Computed values

compound	space group	functional	remark	formation energy [eV/atom]
SrZn2Al2	I4/mmm, #139	WC	-	-0.30
LaAgAs	P-6m2, #187	RPA@r2SCAN	doubtful: it includes the strain energy of another functional's geometry	-0.85
Na2TlPS4	I-42m, #121	HSE06	doubtful: it includes the strain energy of another functional's geometry	-0.80
Zr2NbAuN	P4/mmm, #123	MACE-MPA-0 (machine-learned potential)	-	-0.88
stannite Ag2ZnSnTe4	-	LDA	doubtful: it includes the strain energy of another functional's geometry	-0.11
K2SrCdBiSb	I212121, #24	r²SCAN	-	-0.71
NaCl-type tin antimonide	-	HSE06	-	0.05
Ca6Mg2CuAg3	I4mm, #107	PET-OMat-S (machine-learned potential)	-	-0.18
Ta2ZnAl	Amm2	PBEsol	-	-0.12
SrLaPt2Sb2	P-3m1, #164	SevenNet-l3i5 (machine-learned potential)	-	-1.08
BaAuCu	P-6m2, #187	LDA	-	-0.38
LuNbSe4	P2/c	PET-MAD-S 1.6 (machine-learned potential)	-	-1.24